Simulation summary

formula	space group	functional	result
Mn3NbTaTi	I4/mmm	DFT (r2SCAN)	density of states within about 0.4 eV of the Fermi level 0.554 states/eV per atom; spin polarisation near the Fermi level -33.37 %; largest spin moment on one atom 0.422 μB
La3CBi	Pm-3m	hybrid DFT (HSE06)	density of states within about 0.4 eV of the Fermi level 0.589 states/eV per atom; shear modulus (Hill average) 42.47 GPa; Young's modulus (Hill average) 104.6 GPa; elastic constant C11 136.8 GPa; elastic constant C12 28.84 GPa; elastic constant C44 36.15 GPa
AuCuNi2	I-4m2	DFT (PBEsol)	density of states within about 0.4 eV of the Fermi level 1.303 states/eV per atom; spin polarisation near the Fermi level -34.03 %; largest spin moment on one atom 0.335 μB
Ni3Sn-type InTi3	-	HISS	density of states within about 0.4 eV of the Fermi level 0.667 states/eV per atom